When Rh8HfCd3 (space group #156) is calculated with MACE-MPA-0 (machine-learned potential), the bulk modulus is 153 GPa.
We ran PET-OMAD-S (machine-learned potential) on Hg3CdTe4 (space group #121) ((100) plane strained biaxially by +2%, remaining dimensions unchanged) and found that its energy relative to the unstrained cell is 6.835 meV/atom and its mean in-plane stress, positive in tension is 1.553 GPa.
When Hg3MgS2Se2 (space group #160) (cell parameters taken from MgCd3S2Se2) is calculated with PBE0, the theoretical smallest direct gap is 1.121 eV.
When C4H9NO4Se (space group #7) ((001) plane strained biaxially by +1.6%, remaining dimensions unchanged) is calculated with HSE06+D3(BJ), the theoretical smallest direct gap is 5.316 eV and the hole mass (harmonic mean over directions) is 2.504 m_e.
We ran GGA-PBEsol on tetragonal perovskite ZrSrO3 (under an applied pressure of 3 GPa) (remark: doubtful) and found that its hole mass (harmonic mean over directions) is 0.806 m_e.
When SnZnAg2S4 (space group #112) is calculated with HSE, the theoretical band gap is 1.51 eV.
When C8H4N2Se2 (space group #14) (under an applied pressure of 1 GPa) is calculated with LDA, the theoretical band gap is 2.66 eV.
When Mo7Ti (space group #65) is calculated with TPSS, the density of states within about 0.2 eV of the Fermi level is 0.707 states/eV per atom.
In experiments on Al (phase not stated), the band gap is 0 eV (a metal, no gap). When Al (space group Im-3m) is calculated with HSE, the theoretical band gap is 0.00 eV.
When TiCo2Ag2Se6 (space group #162) is calculated with rMS-RPBEl (remark: doubtful: the gap is so narrow that the bands may be inverted), the mean electron mass is 1.48 electron masses.
We ran MS0 on SnGeSSe (space group #59) and found that its volume is 23.1 Å³ per atom.
In experiments on Kr (solid, Fm-3m), the electron mass is 0.5 m_e (from Wannier series of methyl iodide impurity, impurity absorption spectra). When Kr (space group #225) is calculated with HSEsol (remark: doubtful: the result may owe much to the strain of another method's geometry), the mean electron mass is 0.52 electron masses.
When AlB2-type PuB2 (+3% axial strain along [0001] at fixed cross-section) is calculated with GGA-PBEsol (remark: not the ground state), the mean distance to the nearest neighbour is 2.102 Å, the shortest distance from Pu to its first shell of neighbours is 2.711 Å and the longest distance from Pu to its first shell of neighbours is 2.711 Å.
We ran HSE on PdNiSrSi (space group #186) (remark: doubtful: it includes the strain energy of another functional's geometry) and found that its energy relative to the R3m structure is -1.99 meV/atom.
We ran HSE on Ge3Si3C2 (space group #25) (-1.2% [001] uniaxial strain) and found that its theoretical band gap is 0.51 eV.
We ran LDA (VWN) on Au2NiPd3 (space group #123) and found that its density of states within about 0.2 eV of the Fermi level is 1.005 states/eV per atom, its spin polarisation near the Fermi level is -51.13 % and its largest spin moment on one atom is 0.825 μB.